Calculated properties

formula & space group & case & theory & remark & result \\
\hline
TaN & P-6m2 & Ge on Ta's site, rich limits set by the pure elements or spontaneous vacancies, ignoring other compounds & optB86b-vdW on r2SCAN geometries & not checked against measurements & dissolution energy of Ge from bulk Ge (Ta-rich) 4.40 eV; dissolution energy of Ge from bulk Ge (N-rich) 1.73 eV \\
ditantalum nitride & No. 162 & interstitial zinc & optB86b-vdW on r2SCAN geometries & not checked against measurements; it pushes an atom of N off its site & E_sol(Zn) vs. bulk Zn 5.33 eV \\
added Y atom in a-Ta₅₀N₃₂O₁₈ & - & relaxed from the largest voids, mean over sites & RPBE on r2SCAN geometries & not checked against measurements; a learned potential made the glass & solution energy with bulk yttrium as the reference state -1.71 eV \\
OsAl & No. 221 & sodium on the osmium site & r²SCAN & not checked against measurements & solution energy of Na relative to bulk Na and bulk Os 2.26 eV \\
NbC & Fm-3m & Cr on Nb's site & optB86b-vdW on r2SCAN geometries & not checked against measurements & solution energy of Cr relative to bulk Cr and bulk Nb 1.93 eV \\
titanium disilicide & No. 63 & V_Ti–S complex, S next to 8 Si, including the vacancy's formation, S taken from H2S with release of H2, removed Ti referred to the pure element & r²SCAN & not checked against measurements & heat of solution without zero-point correction 4.97 eV; ZPE-corrected solution energy 4.88 eV \\
added Ge atom in a-SiBCN (8% H) & - & charge 0, mean over cells' lowest sites & r2SCAN+rVV10 on r2SCAN geometries & not checked against measurements; the glass is a bond-switching model; the guest binds to a flaw of the glass in some cells; the glass settled further in some cells & solution energy with bulk germanium as the reference state -0.42 eV; E_sol (ref. free Ge atom) -4.48 eV \\
Ti₂AlC & No. 194 & rhodium on the aluminum site & RPBE on r2SCAN geometries & not checked against measurements & solution energy of Rh relative to bulk Rh and bulk Al 0.57 eV \\